First-principles data

With r2SCAN+rVV10, we obtain for glassy C-Si-O (38 at.% Si and 6 at.% O, balance C, 2.287 g/cm3) (remark: a learned potential made the glass) a Young's modulus of 178 GPa, a bond length (mean) of 1.813 Å, a formation energy relative to the pure elements of 0.189 eV per atom and a pressure of -4.7 GPa.

Calculations on glassy Si$_{0.67}$N$_{0.33}$:H (6 at.% H, 2.345 g/cm3) with r2SCAN+rVV10 (remark: a learned potential made the glass) yield a Young's modulus of 135 GPa, a CN_avg of 3.60, a bond length (mean) of 2.043 Å, a formation energy relative to the pure elements of -0.395 eV per atom and a pressure of -4.4 GPa.

Calculations on glassy Si$_{0.404}$C$_{0.18}$N$_{0.416}$:H (11 at.% H, 2.983 g/cm3) with r2SCAN+rVV10 (remark: a learned potential made the glass) yield a Young's modulus of 277 GPa, a CN_avg of 3.56, a bond length (mean) of 1.755 Å, a formation energy relative to the pure elements of -0.622 eV per atom and a pressure of 3.6 GPa.

With r2SCAN+rVV10, we obtain for glassy C₀.₃₂Si₀.₂₉N₀.₂₆H₀.₁₃ (density 2.337 g/cm³) (remark: a learned potential made the glass) a Young's modulus of 165 GPa, a CN_avg of 3.36, a bond length (mean) of 1.731 Å, a formation energy relative to the pure elements of -0.260 eV per atom and a pressure of -4.0 GPa.

Calculations on glassy SiB$_{0.103}$C$_{0.179}$ (2.176 g/cm3) with r2SCAN+rVV10 (remark: a learned potential made the glass) yield a Young's modulus of 119 GPa, a bond length (mean) of 2.223 Å, a formation energy relative to the pure elements of 0.349 eV per atom and a pressure of -5.4 GPa.

Calculations on glassy Si:H (36 at.% H, 1.818 g/cm3) with r2SCAN+rVV10 (remark: a learned potential made the glass) yield a Young's modulus of 57.4 GPa, a CN_avg of 3.99, a bond length (mean) of 2.353 Å, a formation energy relative to the pure elements of 0.173 eV per atom and a pressure of 0.090 GPa.

Calculations on glassy B₀.₃₉Si₀.₃₇N₀.₂₄ (density 2.343 g/cm³) with r2SCAN+rVV10 (remark: a learned potential made the glass) yield a Young's modulus of 158 GPa, a CN_avg of 3.89, a bond length (mean) of 1.880 Å, a formation energy relative to the pure elements of -0.208 eV per atom and a pressure of -1.8 GPa.

Calculations on glassy Si$_{0.685}$B$_{0.137}$N$_{0.178}$:H (27 at.% H, 1.971 g/cm3) with r2SCAN+rVV10 (remark: a learned potential made the glass) yield a Young's modulus of 77.3 GPa, a CN_avg of 3.79, a bond length (mean) of 2.115 Å, a formation energy relative to the pure elements of -0.0614 eV per atom and a pressure of -0.86 GPa.

Calculations on amorphous B51N38Si11 at 1.833 g/cm³ with r2SCAN+rVV10 (remark: a learned potential made the glass) yield a Young's modulus of 112 GPa, a bond length (mean) of 1.612 Å, a formation energy relative to the pure elements of -0.572 eV per atom and a pressure of -0.84 GPa.

With r2SCAN+rVV10, we obtain for glassy Si$_{0.227}$B$_{0.697}$N$_{0.076}$:H (34 at.% H, 1.673 g/cm3) (remark: a learned potential made the glass) a Young's modulus of 69.2 GPa, a CN_avg of 5.26, a bond length (mean) of 1.845 Å, a formation energy relative to the pure elements of -0.0244 eV per atom and a pressure of 0.72 GPa.

With r2SCAN+rVV10, we obtain for amorphous Si95B5 at 2.241 g/cm³ (remark: a learned potential made the glass) a Young's modulus of 115 GPa, a bond length (mean) of 2.338 Å, a formation energy relative to the pure elements of 0.288 eV per atom and a pressure of -1.6 GPa.

With r2SCAN+rVV10, we obtain for glassy SiB$_{1.5}$ (2.282 g/cm3) (remark: a learned potential made the glass) a Young's modulus of 169 GPa, a CN_avg of 5.02, a bond length (mean) of 1.990 Å, a formation energy relative to the pure elements of 0.301 eV per atom and a pressure of -3.8 GPa.